DFT results

PBEsol run on Ni-substituted m-phase Hf₀.₅Zr₀.₅O₂ (P21/c) with a Ni cation fraction of 9.38% and a compensating O-vacancy fraction of 4.69%, zero pressure, one Zr₁₅Hf₁₄Ni₃O₆₁ SQS (remark: the gap is narrow, which makes responses unsure) finished: mean static dielectric constant at fixed strain = 18.8, lowest eigenvalue of the clamped static dielectric tensor = 16.1, middle principal static relative permittivity at fixed strain = 19.6, largest principal low-frequency dielectric constant, clamped (fixed strain) = 20.6
LDA run on monoclinic (P21/c) ZrO2 with Sr on 6.25% of the cation sites and compensating vacancies on 3.12% of the O sites, clamped to the polar phase's (111) plane at +2% biaxial strain, in its own lowest orientation, one quasi-random Zr30Sr2O62 cell (remark: not checked against measurements) finished: mean static dielectric constant at fixed strain = 20.6, static κ normal to the film at fixed strain, with the long axis about 55° and the 2-fold axis about 55° off the film normal and the normal in the obtuse angle = 20.8, ⟨ε∞⟩ = 5.31, lowest eigenvalue of the clamped static dielectric tensor = 17.9, middle principal static relative permittivity at fixed strain = 21.4, largest principal low-frequency dielectric constant, clamped (fixed strain) = 22.5
LDA run on perovskite compound SrGeO₃, sp. gr. I4/mcm, zero-stress lattice held fixed, one domain at 0 K, pseudocubic a, b, c from shortest to longest (remark: its symmetry isn't settled; the gap is narrow, which makes responses unsure) finished: average static dielectric constant = 20.0, total (electronic + ionic) dielectric constant along a = 19.8, b-axis static dielectric constant = 19.8, c-axis static κ = 20.5
r2SCAN+rVV10 run on polar Pca2₁ phase of HfO₂ with 6.25 cat.% Y and compensating vacancies on 1.56% of O sites, (001) growth plane, 0% biaxial strain, disorder represented by a single quasi-random Hf₃₀Y₂O₆₃ supercell (remark: not checked against measurements) finished: mean static dielectric constant at fixed strain = 21.0, out-of-plane static relative permittivity of the film, strain-clamped = 22.0, ⟨ε∞⟩ = 4.67, static dielectric constant for E ∥ a (long axis), clamped cell = 18.6, clamped static relative permittivity along b = 22.3, ε33^S (static, polar axis c) = 22.0